First-principles data

Al₂O₃(0001) (α phase, clean surface), surface Al atom (bonded to 3 O, and to O of the adsorbate; 0.5 Å above the adsorbate-free surface's top heavy atom) beside intact adsorbed CO2, adsorbate coverage of 0.73 per nm² by r²SCAN ΔSCF on r²SCAN+rVV10 geometries -> Al 2p3/2 chemical shift referenced to the substrate's own Al 2p3/2 line 0.95 eV, Al 2p3/2 XPS shift due to initial-state effects, measured from the substrate's own peak 0.48 eV, relaxation contribution to the Al 2p3/2 chemical shift with respect to the substrate peak 0.47 eV